Calculated properties

We ran HSE06 with spin–orbit coupling on the GaAsSb (37.5% Sb)–AlAsSb (18.75% Sb) heterointerface on a (001) AlAs₀.₈₁₂₅Sb₀.₁₈₇₅ substrate and found that its CBO (AlAs₀.₈₁₂₅Sb₀.₁₈₇₅ − GaAs₀.₆₂₅Sb₀.₃₇₅) is 0.169 eV.

When the AlAsSb (31.25% Sb)–AlPSb (50% Sb) heterointerface on a (001) AlAs₀.₆₈₇₅Sb₀.₃₁₂₅ substrate is calculated with HSE06 with spin–orbit coupling (remark: the electron barrier from the first layer into the second and hole barrier from the first layer into the second missed their lab checks), the CBO (AlP₀.₅Sb₀.₅ − AlAs₀.₆₈₇₅Sb₀.₃₁₂₅) is -0.094 eV.